DFT results

Q: What does DFT (r2SCAN) give for LaNiAu2 in Cmcm?
A: The field gradient Vzz (Au) is -7.12 ×10²¹ V/m², the field gradient's asymmetry (Au) is 0.35, the quadrupole coupling size (Au) is 94.2 MHz and the highest NQR line (Au) is 48.0 MHz.

Q: What does HSE06 with spin–orbit coupling give for MoWS$_4$ in P$\bar{3}$m1?
A: The undoped Seebeck coefficient (a, 600 K) is -211 μV/K, the undoped Seebeck coefficient (c, 600 K) is 213 μV/K and the undoped Seebeck coefficient (c, 900 K) is 216 μV/K.

Q: What does r2SCAN with spin–orbit coupling give for Cu$_3$Pd$_4$Ni$_2$ in C2/m?
A: The magnetic anisotropy constant is 0.18 MJ/m³, the magnetic anisotropy energy is 0.066 meV per magnetic atom, the magnetic anisotropy field is 2.0 T, the magnetic hardness parameter is 2.07 and the bound on the energy product is 11 kJ/m³.

Q: What does DFT (r2SCAN) give for In$_3$Co$_2$Y$_3$ in Amm2?
A: The Neel temperature is 242 K.

Q: What does hybrid DFT (HSE06) give for a randomly mixed alloy of Mg$_{0.25}$Mn$_{0.75}$Se in F$\bar{4}$3m?
A: The calculated band gap is 3.33 eV.

Q: What does r2SCAN with HSE06 band edges give for a Nb-for-Zr substitution in ZrCaGeO$_5$ in P$\bar{1}$ (Wyck. 1a, frac. coords. 0 0 0, most defect-favoring growth limit)?
A: The formation energy with Fermi level at valence band top (charge +1) is -3.42 eV, the formation energy with Fermi level at valence band top (charge 0) is 0.77 eV, the formation energy with Fermi level at valence band top (charge -2) is 10.52 eV and the formation energy with Fermi level at valence band top (charge -3) is 15.53 eV.

Task: estimate the r2SCAN with spin–orbit coupling result for Fe$_5$Si in P4/mmm.
Answer: orbital moments (spins along c, Si) -0.002 μB and orbital moments (spins along a, Si) -0.002 μB

Q: What does r2SCAN+rVV10 with HSE06 band edges give for the Pna2$_1$ BiInO$_3$(110)/Ima2 Sr$_2$In$_2$O$_5$(100) heterointerface?
A: The conduction offset (film less substrate) is 0.82 eV.